Calculations on Co1 N3 Sr3 (P63/m, no. 176) with r2SCAN yield a density of 4.56 g/cm³, an energy above competing phases of -2 meV/atom and a cohesive energy of 4.20 eV/atom.
Calculations on H1 Li1 Pd1 (I4122, no. 98) with r2SCAN yield a density of 5.94 g/cm³, an energy above competing phases of 22 meV/atom and a states at Fermi level of 0.12 per eV per atom.
With Boltzmann equation in r2SCAN, we obtain for Nd2 O7 Pb2 (Fd-3m, no. 227) (temperature: 300) a mean lattice thermal conductivity in r2SCAN at 300 K of 6.4 W/(m K), a lattice thermal conductivity in its worst direction at 300 K by the Boltzmann equation in r2SCAN of 6.40 W/(m K), a ratio of the best direction's lattice thermal conductivity to the worst's at 300 K by the Boltzmann equation in r2SCAN of 1.00, a mean width of the phonons, as a share of their frequency, in r2SCAN at 300 K of 3.5 % and a share of the lattice thermal conductivity that is tunnelling between modes at 300 K by the Boltzmann equation in r2SCAN of 8 %.
Calculations on Li1 Mo1 O3 (Pnma, no. 62) (wavelength: 633, thickness: 10) with PBEsol yield a contrast of the reflectance between polarisations at 633 nm of 32 points and a redness a* less yellowness b* of 57.
Calculations on Se1 Ti1 (P63/mmc, no. 194) (wavelength: 633, thickness: 200) with PBEsol yield a least plasma energy over polarisations of 2.82 eV, a reflectance at 633 nm of 54 %, a plasmonic quality −ε1/ε2 at 633 nm of 0.03, a lightness L* of 78, a redness a* of -1 and a yellowness b* of 3.
With r2SCAN, we obtain for Nb1 S6 Ta2 (P-31m, no. 162) a spin polarisation of the current, negative for the minority spin of 0.0 %, a lowest plasma frequency of any direction of 2.05 eV, a highest plasma frequency of any direction of 5.24 eV, a resistivity times mean free path of 13.8 10⁻¹⁶ Ω m², a resistivity times mean free path, along the best axis of 10.1 10⁻¹⁶ Ω m² and a resistivity times mean free path, along the worst axis of 49.9 10⁻¹⁶ Ω m².
Calculations on KSbS2 (C2/c) with r2SCAN yield an electron effective mass of 0.67 electron masses.
With HSE06, we obtain for Cs6OS2 (Fm-3m) a calculated least direct gap of 3.04 eV.
With r2SCAN, we obtain for Ac1 Pb1 Pd2 (Fm-3m, no. 225) a volume of 24 Å³ per atom.
Calculations on Cu2 K1 Si1 (R-3m, no. 166) with PBEsol yield a resistivity at 300 K of a square wire 8 nm wide of 17.6 μΩ cm.
With r2SCAN, we obtain for Ag2 Cl1 K2 (P4/mmm, no. 123) a width of the clear window above the lowest plasmon of 0.64 eV, a width of the hyperbolic range of photon energy of 1.95 eV, a chroma C* of 15, a lightness L* of 83, a redness a* of 2 and a yellowness b* of 15.
With r2SCAN+rVV10, from the optical spectrum, we obtain for Au3 B1 H4 K2 (P3, no. 143) a plasma energy of the free electrons of 5.09 eV.
Calculations on B1 Nb1 (Fm-3m, no. 225) with PBEsol yield a rise of pressure for each kelvin at fixed volume and 300 K by PBEsol of 3.36 MPa/K.
Calculations on Br3 In1 Pb1 (R-3, no. 148) with r2SCAN yield a volume of 39 Å³ per atom.
With anisotropic Eliashberg theory in PBEsol, we obtain for LaTh2 (Immm) a superconducting temperature by anisotropic Eliashberg theory of 4.8 K.
With r2SCAN, we obtain for Ba1 Mn2 N2 (I4/mmm, no. 139) a density of 6.28 g/cm³, an energy above competing phases of 12 meV/atom and a cohesive energy of 4.28 eV/atom.
Calculations on Bi1 C1 F1 O3 (Pnma, no. 62) with HSE06 (remark: without LO-TO splitting) yield a highest zone-center phonon of 1548 cm⁻¹.
With PBEsol, we obtain for In2 K1 Pd3 (P6/mmm, no. 191) a formation energy of -0.4 eV per atom.
Calculations on Au2 Nb2 Ti1 (I4mm, no. 107) with r2SCAN yield a magnetic moment of 0.0 μB per atom.
With r2SCAN, we obtain for Pt2Cu2H (Fd-3m) a magnetic moment of 0.0 μB per atom.
Calculations on Ba1 O6 Sr1 Ti2 (Cm, no. 8) with r2SCAN with spin-orbit coupling yield a spin splitting at the valence edge in r2SCAN of 1 meV, a Rashba coefficient of the valence edge in r2SCAN of 0.05 eV Å, a share of the valence edge's spins on one axis in r2SCAN of 76 %, an overall share of the valence edge's spins on one axis in r2SCAN of 70 % and a spin splitting at the conduction edge in r2SCAN of 0.000 meV.
With r2SCAN, we obtain for In1 Mg1 Pd1 (Pnma, no. 62) a density of 7.32 g/cm³, an energy above competing phases of 11 meV/atom, a cohesive energy of 3.27 eV/atom and a states at Fermi level of 0.32 per eV per atom.
With r2SCAN, we obtain for Cd1 Ge2 O6 Zn1 (R-3, no. 148) a formation energy of -1.7 eV per atom.
Calculations on Pb2CdO2Cl2 (C2/m) with r2SCAN+rVV10, averaged at 300 K yield a mean hole mass of 1.59 mₑ.
Calculations on CsSb3O4Br2 (Amm2) with r2SCAN yield a volume of 23 Å³ per atom.
Calculations on C1 O5 Sb2 (Fdd2, no. 43) with r2SCAN yield a density of 4.34 g/cm³, an energy above competing phases of 82 meV/atom and a cohesive energy of 4.67 eV/atom.
Calculations on As1 Cd1 Na1 (Pnma, no. 62) with r2SCAN+rVV10 yield a density-of-states mass of the electrons of 0.02 mₑ, an electron mass in the lightest direction of 0.02 mₑ, an electron mass in the heaviest direction of 0.03 mₑ, an electrons' distance to the next band at their edge of 0.62 eV, a density-of-states mass of the holes of 1.29 mₑ and a hole mass in the lightest direction of 0.55 mₑ.
With r2SCAN, we obtain for MnP-type PdGe (Pnma, no. 62) a density of 9.21 g/cm³, an energy above competing phases of -27 meV/atom, a cohesive energy of 4.41 eV/atom and a states at Fermi level of 0.26 per eV per atom.
Calculations on F1 In1 Se1 (C2/m, no. 12) with HSE06 yield a calculated least direct gap of 2.24 eV.
Calculations on MgMo3N4 (R-3m) with PBEsol yield a phonon-limited resistivity at 300 K along the best direction of 17.13 μΩ cm, a ratio of the highest to the lowest resistivity by direction of 153.50, a phonon-limited resistivity at 77 K by Ziman's formula of 2.46 μΩ cm, a rise of the phonon-limited resistivity with temperature at 300 K of 0.42 % per K, a Drude lifetime of the electrons at 300 K of 7.6 fs and a plasma energy in PBEsol of 5.00 eV.
Calculations on B1 C1 Nb4 S2 (P-3m1, no. 164) with r2SCAN, from the Fermi surface yield a mean plasma frequency of 4.70 eV.
Calculations on LaPaO4 (P4/mmm) with r2SCAN yield a formation energy of -3.9 eV per atom.